Simulation summary

Compound	Case	Theory	Remark	Result
the gas-phase dissociation GeH3(hmds) → GeH3 + hmds	hmds: bis(trimethylsilyl)amido	ωB97M-V//ωB97X-D3(BJ)	not checked against measurements	bond dissociation energy at 0 K 3.78 eV
pristine Ir(111)	ordered monolayer of the carboxylic acid C7H5F9O2 (R-COOH → RCOO* + ½ H2, R = 1H,1H,2H,2H-perfluorohexyl), coverage 3.14 molecules nm⁻², 2 per surface cell	rev-vdW-DF2	not checked against measurements; a thicker slab probably binds a little more strongly	reaction energy per molecule (from the uncoated surface and the gas, negative if favourable) -1.18 eV; reaction energy per area (from the uncoated surface and the gas, negative if favourable) -3.7 eV/nm²